DFT results

At the r2SCAN+rVV10 level, a 5-atom Co cluster on α-cristobalite SiO2(101) with 4.9 NH2 per nm² (lowest heaped or upright form) (remark: may include a change of the surface itself; the surface is metastable, as it has a lower form) shows a smallest Co-Co separation within the cluster of 2.27 Å, a min. distance to a surface nitrogen atom of 2.06 Å, a cluster charge by Bader (QTAIM) partitioning of -0.06 e, a Σm_Hirshfeld over the cluster atoms (spin only) of 10.8 μB and a cluster–support adhesion energy, E_adh (gas-phase cluster fixed in the adsorbed geometry as reference, positive for binding) of 2.25 eV.